First-principles data

With transition-state theory on ωB97M-V//r²SCAN+rVV10, we obtain for Co(CO)3(NO) adsorbed on a full inhibitor layer of (dimethylamino)trimethylsilane (bound by SiMe3(NMe2) + H* → SiC3H9* + C2H7N; 2.8 per nm²) on amorphous SiO2 with 4.1 OH per nm² (1.45 nm² cell) (remark: not checked against measurements; its electronic state is in doubt; one patch of a glass that a learned potential made; the slab has a lower form; with estimated vibrations) a log10(k_des/s⁻¹) for molecular desorption at 150 °C of 11.7 and a log10(k_des/s⁻¹) for molecular desorption at 250 °C of 12.7.